First-principles data

| crystal | space group | system | functional | remark | result | observed |
|---|---|---|---|---|---|---|
| BaSrTi$_{2}$O$_{6}$ | P4/mmm, #123 | +3.6% biaxial strain parallel to (110) | DFT (PBEsol) | - | lattice constant a 5.618 Å; lattice parameter c 4.078 Å; density 5.385 g/cc; mean nearest-neighbour (NN) spacing 2.144 Å; smallest first-neighbour distance of barium 2.809 Å; first-shell Ba bond distance (max.) 2.864 Å | - |
| Pd$_{2}$GeSi | Pmc2$_{1}$, #26 | -1.5% biaxial strain parallel to (001) | PET-OMAD-S (machine-learned potential) | - | average volume per atom 15.0 Å³ per atom | - |
| Pb3CdSn2Te6 | Amm2 | - | revTPSS | doubtful | density of states within about 0.4 eV of the Fermi energy 0.085 states/eV per atom | - |
| LaH2 | P42/mnm | - | PBE+D4 | - | formation energy from the elements -0.49 eV per atom | LaH2 (Fm-3m): formation enthalpy -48.3 kcal/mol, or -0.698 eV/atom (298 K) |
| NbTi2TaSi4 | Pmmm | at 16 GPa | r2SCAN+rVV10 | - | density of states within about 0.2 eV of the Fermi energy 0.461 states/eV per atom | - |
| HfZr$_{3}$S$_{2}$Se$_{6}$ | Pm, #6 | +1.5% strain applied along the [010] axis | PBE+D3(BJ) | - | E$_{strained}$ − E$_{unstrained}$ 1.820 meV per atom; axial stress under uniaxial loading (tensile positive) 1.651 GPa | - |
| Li$_{3}$Ag | P6$_{3}$/mmc, #194 | - | DFT (PBEsol) | - | density of states within about 0.2 eV of the Fermi energy 0.363 states/eV per atom; Hill-averaged shear modulus G$_{H}$ 14.17 GPa; modulus of elasticity (Hill average) 36.23 GPa; elastic tensor component C$_{11}$ 44.71 GPa; elastic tensor component C$_{12}$ 20.02 GPa; elastic tensor component C$_{13}$ 14.46 GPa | - |
| CaCr$_{2}$As$_{2}$O$_{10}$ | Fddd, #70 | - | PBE+U | - | highest spin magnetic moment among all atomic sites 2.550 μB | - |